Computed values

r²SCAN on r²SCAN+rVV10 geometries run on α-cristobalite SiO2(101) with 4.9 single silanols per nm², adsorbed product of the step Ge-O-H* + HfCl4 → Ge-O-HfCl3* + HCl (earlier: GeCl4 binds at O-H and loses Cl as HCl, then H2O replaces the grafted group's Cl with OH, releasing HCl (three times)), coverage 0.61 per nm² (remark: the product may have lower forms) finished: shift of the vacuum level by the adsorbate (relative to the adsorbate-free surface) = 0.54 eV
r²SCAN on r²SCAN+rVV10 geometries run on hydroxylated α-Al2O3(0001), with 15.3 bridging OH per nm², intact adsorbed MoOCl4, coverage 0.73 per nm² (remark: a bond of the surface opens) finished: shift of the vacuum level by the adsorbate (relative to the adsorbate-free surface) = 1.41 eV
r²SCAN on r²SCAN+rVV10 geometries run on H/Si(110) (1 ML, one H on each top Si), reacted F2 (split into 2 × F (on Si)), adsorbed at an areal density of 0.80/nm² (remark: other products may be lower) finished: shift of the vacuum level by the adsorbate (relative to the adsorbate-free surface) = 0.38 eV
r²SCAN on r²SCAN+rVV10 geometries run on hydroxylated monoclinic HfO2(-111), with 2.3 terminal OH and 2.3 bridging OH per nm², adsorbed product of the step O-H* + O-Hf(NEt2)3* → (O)2Hf(NEt2)2* + HNEt2 (earlier: Hf(NEt2)4 binds at O-H and loses NEt2 as HNEt2), coverage 0.76 per nm² (remark: the product may have lower forms) finished: shift of the vacuum level by the adsorbate (relative to the adsorbate-free surface) = -0.41 eV